First-principles data

| Crystal | Symmetry | Case | Theory | Remark | Defect formation enthalpy ΔHf [eV] |
|---|---|---|---|---|---|
| spinel MnS4Sc2 | - | neutral V_S, 28-atom simulation cell, with respect to the elemental phases | r2SCAN | not the ground state | 4.95 |
| CsKSnZn | Ama2, #40 | neutral V_Zn, 32-atom simulation cell, with respect to the elemental phases | SevenNet-l3i5 (machine-learned potential) | - | 0.44 |